MS0 run on DyAgCu4 (F-43m) finished: maximum spin magnetic moment on a single atom = 4.523 μ_B
LDA run on ordered MoS0.5Se1.5 (Pmm2), neutral Se vacancy defect (site 3 of 3), vs. pure elements, 48 atoms/cell (remark: doubtful: it includes the strain energy of another functional's geometry) finished: formation energy E_f = 3.00 eV
HSE06 run on FrRb4H5 (Immm), (100) surface, 4.2 Å film finished: EA = 0.79 eV
r2SCAN run on CuAgSiSSe2 (P21) finished: ΔHf = -0.38 eV/atom
SOGGA run on Sr2Ni3RuGe4 (C222) (remark: doubtful: the cell and its end members may not have kept one structure) finished: mixing enthalpy with respect to I4/mmm SrRu2Ge2 and I4/mmm SrNi2Ge2 = -4.846 meV atom⁻¹
HSEsol+SOC run on SrNiH6(11-20) surface (R-3m), 9.3 Å thick film finished: calculated Eg = 2.99 eV
HSE06 run on HfTiCu, (110)-oriented film, thickness t ≈ 11 Å finished: calculated Eg = 0.00 eV
r2SCAN run on Rb3NaW2O8 (P-3m1), Ta replacing W, 1/6 substitution finished: cell parameter a = 6.158 Å, c = 7.930 Å, average bond length at the dopant site (4 nearest neighbors) = 1.851 Å, relative change in mean atomic volume = 0.644 %
PBEsol+DMFT run on alpha-Sr2VO4 (I4/mmm), Cr substituting for V, 1 in 5 finished: largest screened d-shell local moment in the paramagnetic phase = 2.819 μ_B, largest unscreened (instantaneous) d-shell local moment = 3.006 μ_B
r2SCAN run on ordered LaIn0.5Ga0.5 (Fm-3m) finished: cell parameter a = 7.745 Å, ρ_calc = 6.611 g/cm³, avg. NN distance rNN = 3.354 Å, shortest interatomic contact = 3.354 Å
PET-OMAD-S (machine-learned potential) run on PdIn2 (Fddd), (010) surface, 9.8 Å film finished: surface energy γ = 0.84 J/m^2
mBEEF run on La2Zn3Al6 (P-62m) (remark: doubtful: it includes the strain energy of another functional's geometry) finished: ΔHf = -0.40 eV/atom